Relaxed structures from a DFT study of these cases:
- the reaction LaCl3(NH3)* + NH3(g) → LaCl3(NH3)2* at a top La atom (originally bonded to 6 O) on bare hexagonal La2O3(0001)
- the reaction LaCl3(NH3)2* + 3 H* (on O) → La vacancy holding 3 H + LaCl3(NH3)2(g) at a top La atom (originally bonded to 6 O) on bare hexagonal La2O3(0001)
- the reaction La* + 3 HCl(g) + 2 NH3(g) → La vacancy holding 3 H + LaCl3(NH3)2(g) at a top La atom (originally bonded to 6 O) on bare hexagonal La2O3(0001)
- the etch reaction 1/2 La2O3(s) + 3 HCl(g) + 2 NH3(g) → LaCl3(NH3)2(g) + 1.5 H2O(g) of bulk La2O3 (P-3m1)
- a top La atom (originally bonded to 6 O) carrying 3 Cl and 1 NH3 (the surface has 3 H on its O atoms) on bare hexagonal La2O3(0001)
- a top La atom (originally bonded to 6 O) carrying 3 Cl and 2 NH3 (the surface has 3 H on its O atoms) on bare hexagonal La2O3(0001)

They can include metastable forms and reference structures, such as a clean host or a free molecule. Learned potentials proposed many of the starting structures, and made any amorphous part.

A slab (Cl3H9La36N2O54), relaxed in r2SCAN+rVV10 with the first 45 atoms held:
104
Lattice="11.7859 0 0 -5.893 10.2069 0 0 0 30" pbc="T T F"
O 1.963 1.134 6
O 5.891 1.134 6
O 9.82 1.134 6
O -0.001 4.536 6
O 3.927 4.536 6
O 7.856 4.536 6
O -1.966 7.938 6
O 1.963 7.938 6
O 5.891 7.938 6
La -0.001 2.267 6.603
La 3.928 2.267 6.603
La 7.856 2.267 6.603
La -1.965 5.67 6.603
La 1.963 5.67 6.603
La 5.892 5.67 6.603
La -3.93 9.072 6.603
La -0.001 9.072 6.603
La 3.928 9.072 6.603
O 3.926 0 8.106
O 7.855 0 8.106
O 11.784 0 8.106
O 1.962 3.402 8.106
O 5.891 3.402 8.106
O 9.819 3.402 8.106
O -0.002 6.805 8.106
O 3.926 6.805 8.106
O 7.855 6.805 8.106
La 1.96 1.131 9.585
La 5.888 1.131 9.585
La 9.817 1.131 9.585
La -0.005 4.533 9.585
La 3.924 4.533 9.585
La 7.853 4.533 9.585
La -1.969 7.936 9.585
La 1.96 7.936 9.585
La 5.888 7.936 9.585
O -0.004 2.265 10.241
O 3.924 2.265 10.241
O 7.853 2.265 10.241
O -1.968 5.668 10.241
O 1.96 5.668 10.241
O 5.889 5.668 10.241
O -3.933 9.07 10.241
O -0.004 9.07 10.241
O 3.924 9.07 10.241
O 1.927 1.137 12.01
O 5.864 1.062 12.041
O -0.011 4.472 12.025
O 3.939 4.566 11.981
O 7.815 4.57 11.987
O 5.876 7.958 12.022
O 9.877 1.109 12.101
O -1.931 7.971 12.126
O 1.959 7.965 12.148
La 5.901 5.685 12.615
La 0.036 2.269 12.745
La 3.902 2.278 12.667
La 7.839 2.291 12.65
La -1.975 5.642 12.705
La 1.924 5.627 12.723
La -3.934 9.087 12.695
La 3.955 9.083 12.732
La 0.017 9.064 12.811
O 4.038 6.555 14.033
O 2.238 3.468 14.131
O 9.481 3.377 14.185
O -0.214 6.43 14.174
O 7.755 6.802 14.23
O -5.705 10.106 14.198
O 3.809 0.323 14.3
O 7.807 0.607 14.316
O 5.809 3.311 14.336
H 3.764 7.308 14.625
O 3.761 8.768 15.364
La 9.817 1.138 15.529
La 5.856 1.1 15.622
O -0.024 2.404 15.636
La 7.774 4.554 15.632
O 0.097 9.007 15.607
La 1.872 1.031 15.721
La 3.916 4.522 15.656
La -0.039 4.714 15.821
La -1.913 7.81 15.807
La 6.037 7.97 15.76
O 2.066 5.75 16.172
O -2.15 5.574 16.266
O -3.786 8.999 16.306
O 5.851 5.696 16.36
La 1.948 7.977 16.61
O 7.966 2.28 16.726
O 3.701 2.358 16.725
H 4.063 2.113 17.596
H 7.668 2.164 17.64
Cl 5.426 10.2 17.808
H 4.823 6.379 17.955
Cl -0.228 6.899 18.182
N 4.092 7.001 18.317
Cl 5.706 1.075 18.537
H 4.563 7.77 18.788
H 3.592 6.482 19.033
N 2.265 9.286 18.963
H 3.164 9.741 19.097
H 1.532 9.992 19.062
H 2.129 8.637 19.731

A slab (Cl3H9La36N2O54), relaxed in r2SCAN+rVV10 with the first 45 atoms held:
104
Lattice="11.7859 0 0 -5.893 10.2069 0 0 0 30" pbc="T T F"
O 1.963 1.134 6
O 5.891 1.134 6
O 9.82 1.134 6
O -0.001 4.536 6
O 3.927 4.536 6
O 7.856 4.536 6
O -1.966 7.938 6
O 1.963 7.938 6
O 5.891 7.938 6
La -0.001 2.267 6.603
La 3.928 2.267 6.603
La 7.856 2.267 6.603
La -1.965 5.67 6.603
La 1.963 5.67 6.603
La 5.892 5.67 6.603
La -3.93 9.072 6.603
La -0.001 9.072 6.603
La 3.928 9.072 6.603
O 3.926 0 8.106
O 7.855 0 8.106
O 11.784 0 8.106
O 1.962 3.402 8.106
O 5.891 3.402 8.106
O 9.819 3.402 8.106
O -0.002 6.805 8.106
O 3.926 6.805 8.106
O 7.855 6.805 8.106
La 1.96 1.131 9.585
La 5.888 1.131 9.585
La 9.817 1.131 9.585
La -0.005 4.533 9.585
La 3.924 4.533 9.585
La 7.853 4.533 9.585
La -1.969 7.936 9.585
La 1.96 7.936 9.585
La 5.888 7.936 9.585
O -0.004 2.265 10.241
O 3.924 2.265 10.241
O 7.853 2.265 10.241
O -1.968 5.668 10.241
O 1.96 5.668 10.241
O 5.889 5.668 10.241
O -3.933 9.07 10.241
O -0.004 9.07 10.241
O 3.924 9.07 10.241
O 1.926 1.137 12.01
O 5.864 1.061 12.043
O -0.011 4.472 12.025
O 3.938 4.567 11.981
O 7.814 4.569 11.986
O 5.878 7.956 12.023
O 9.877 1.11 12.103
O -1.931 7.972 12.125
O 1.959 7.964 12.152
La 5.902 5.683 12.616
La 0.036 2.269 12.748
La 3.901 2.279 12.665
La 7.838 2.292 12.65
La -1.977 5.642 12.702
La 1.925 5.626 12.723
La -3.933 9.088 12.696
La 3.957 9.084 12.732
La 0.016 9.063 12.811
O 4.041 6.557 14.033
O 2.239 3.468 14.128
O 9.473 3.382 14.193
O -0.224 6.423 14.179
O 7.762 6.796 14.234
O -5.704 10.102 14.197
O 3.803 0.329 14.302
O 7.809 0.616 14.323
O 5.806 3.315 14.33
H 3.765 7.31 14.623
O 3.76 8.773 15.361
La 9.81 1.142 15.534
La 5.85 1.1 15.617
O -0.028 2.403 15.621
La 7.776 4.558 15.631
O 0.097 9.002 15.584
La 1.871 1.03 15.721
La 3.917 4.523 15.653
La -0.042 4.714 15.821
La -1.913 7.806 15.811
La 6.037 7.972 15.758
O 2.064 5.752 16.164
O -2.15 5.572 16.282
O -3.787 8.998 16.302
O 5.85 5.697 16.361
La 1.946 7.98 16.6
O 7.946 2.277 16.735
O 3.7 2.365 16.726
H 4.059 2.104 17.594
H 7.652 2.162 17.651
Cl 11.332 0.002 17.804
H 4.823 6.376 17.938
Cl -0.219 6.906 18.183
N 4.092 6.995 18.308
Cl 5.659 0.998 18.521
H 4.564 7.747 18.805
N 2.288 9.303 18.942
H 3.581 6.461 19.006
H 1.552 10.005 19.049
H 3.188 9.759 19.067
H 2.162 8.652 19.71

A slab (Cl3H9La36N2O54), relaxed in r2SCAN+rVV10 with the first 45 atoms held:
104
Lattice="11.7859 0 0 -5.893 10.2069 0 0 0 30" pbc="T T F"
O 1.963 1.134 6
O 5.891 1.134 6
O 9.82 1.134 6
O -0.001 4.536 6
O 3.927 4.536 6
O 7.856 4.536 6
O -1.966 7.938 6
O 1.963 7.938 6
O 5.891 7.938 6
La -0.001 2.267 6.603
La 3.928 2.267 6.603
La 7.856 2.267 6.603
La -1.965 5.67 6.603
La 1.963 5.67 6.603
La 5.892 5.67 6.603
La -3.93 9.072 6.603
La -0.001 9.072 6.603
La 3.928 9.072 6.603
O 3.926 0 8.106
O 7.855 0 8.106
O 11.784 0 8.106
O 1.962 3.402 8.106
O 5.891 3.402 8.106
O 9.819 3.402 8.106
O -0.002 6.805 8.106
O 3.926 6.805 8.106
O 7.855 6.805 8.106
La 1.96 1.131 9.585
La 5.888 1.131 9.585
La 9.817 1.131 9.585
La -0.005 4.533 9.585
La 3.924 4.533 9.585
La 7.853 4.533 9.585
La -1.969 7.936 9.585
La 1.96 7.936 9.585
La 5.888 7.936 9.585
O -0.004 2.265 10.241
O 3.924 2.265 10.241
O 7.853 2.265 10.241
O -1.968 5.668 10.241
O 1.96 5.668 10.241
O 5.889 5.668 10.241
O -3.933 9.07 10.241
O -0.004 9.07 10.241
O 3.924 9.07 10.241
O 1.972 1.133 12.022
O 0.067 4.53 11.998
O 3.86 4.554 11.999
O -2.027 7.942 11.977
O 5.892 7.974 12.043
O 5.892 1.142 12.05
O 9.821 1.133 12.132
O 7.855 4.479 12.094
O 1.987 7.908 12.076
La -1.919 5.649 12.65
La 5.884 5.632 12.642
La 7.827 2.242 12.729
La 0.03 2.287 12.708
La 3.932 2.282 12.692
La -0.052 9.012 12.709
La -3.916 9.099 12.675
La 3.933 9.058 12.727
La 1.936 5.68 12.757
O 7.666 0.012 13.972
O 4.29 6.712 14.124
O -0.415 6.751 14.09
O -1.631 3.571 14.231
O 5.603 3.611 14.18
O -1.899 10.147 14.186
O 0.127 0.051 14.282
O 2.018 3.313 14.279
O 7.755 6.765 14.291
H 2.273 9.695 14.648
H 3.465 6.761 14.685
O 7.882 2.379 15.434
O 2.143 6.104 15.437
La 7.959 4.652 15.542
O 3.619 9.089 15.519
La 9.903 1.252 15.732
La 3.891 4.376 15.73
La 0.058 4.603 15.713
La -1.895 7.924 15.67
La 5.942 8.098 15.655
La 5.925 1.074 15.765
La 1.97 1.155 15.772
O 0.085 9.022 16.242
O 4.004 2.158 16.339
O -3.89 9.074 16.287
O 0.004 2.302 16.358
O -1.984 5.62 16.42
O 5.956 5.561 16.611
La 2.006 7.945 16.915
H 5.787 5.884 17.51
Cl 8.051 0.627 17.994
H -1.065 6.243 17.971
Cl 2.102 4.537 18.088
N -0.237 6.743 18.32
Cl 4.833 7.883 18.277
H 0.286 6.09 18.897
H -0.558 7.496 18.92
N 2.111 7.946 19.699
H 2.855 8.62 19.847
H 2.466 7.051 20.021
H 1.344 8.213 20.306

A slab (Cl3H9La36N2O54), relaxed in r2SCAN+rVV10 with the first 45 atoms held:
104
Lattice="11.7859 0 0 -5.893 10.2069 0 0 0 30" pbc="T T F"
O 1.963 1.134 6
O 5.891 1.134 6
O 9.82 1.134 6
O -0.001 4.536 6
O 3.927 4.536 6
O 7.856 4.536 6
O -1.966 7.938 6
O 1.963 7.938 6
O 5.891 7.938 6
La -0.001 2.267 6.603
La 3.928 2.267 6.603
La 7.856 2.267 6.603
La -1.965 5.67 6.603
La 1.963 5.67 6.603
La 5.892 5.67 6.603
La -3.93 9.072 6.603
La -0.001 9.072 6.603
La 3.928 9.072 6.603
O 3.926 0 8.106
O 7.855 0 8.106
O 11.784 0 8.106
O 1.962 3.402 8.106
O 5.891 3.402 8.106
O 9.819 3.402 8.106
O -0.002 6.805 8.106
O 3.926 6.805 8.106
O 7.855 6.805 8.106
La 1.96 1.131 9.585
La 5.888 1.131 9.585
La 9.817 1.131 9.585
La -0.005 4.533 9.585
La 3.924 4.533 9.585
La 7.853 4.533 9.585
La -1.969 7.936 9.585
La 1.96 7.936 9.585
La 5.888 7.936 9.585
O -0.004 2.265 10.241
O 3.924 2.265 10.241
O 7.853 2.265 10.241
O -1.968 5.668 10.241
O 1.96 5.668 10.241
O 5.889 5.668 10.241
O -3.933 9.07 10.241
O -0.004 9.07 10.241
O 3.924 9.07 10.241
O 1.971 1.134 12.024
O 0.067 4.53 11.998
O 3.86 4.553 11.999
O -2.026 7.942 11.981
O 5.892 7.973 12.04
O 5.893 1.14 12.051
O 9.82 1.134 12.131
O 7.852 4.479 12.091
O 1.988 7.909 12.077
La -1.919 5.649 12.65
La 5.883 5.63 12.641
La 7.827 2.244 12.731
La 0.029 2.288 12.709
La 3.932 2.283 12.692
La -0.051 9.014 12.708
La -3.918 9.099 12.675
La 3.936 9.059 12.727
La 1.936 5.68 12.757
O 7.668 0.012 13.976
O -0.411 6.741 14.094
O 4.287 6.712 14.121
O -1.642 3.577 14.226
O 5.604 3.608 14.177
O -1.896 10.146 14.189
O 0.124 0.042 14.275
O 2.018 3.317 14.276
O 7.757 6.766 14.291
H 2.273 9.688 14.65
H 3.465 6.763 14.687
O 7.879 2.377 15.441
O 2.146 6.104 15.447
La 7.96 4.65 15.543
O 3.619 9.085 15.525
La 9.896 1.248 15.732
La 3.889 4.375 15.731
La 0.056 4.609 15.711
La -1.898 7.926 15.668
La 5.941 8.097 15.656
La 5.923 1.071 15.765
La 1.967 1.156 15.773
O 0.081 9.018 16.248
O 4.003 2.155 16.335
O -0.003 2.298 16.346
O -3.892 9.076 16.289
O -1.986 5.622 16.424
O 5.954 5.56 16.608
La 2.005 7.945 16.92
H 5.782 5.887 17.505
Cl 8.05 0.622 17.999
H -1.053 6.235 17.97
Cl 2.09 4.497 18.081
N -0.225 6.732 18.321
Cl 4.832 7.873 18.281
H 0.292 6.079 18.904
H -0.546 7.489 18.916
N 2.12 7.931 19.708
H 2.842 8.627 19.861
H 2.509 7.044 20.012
H 1.352 8.16 20.329
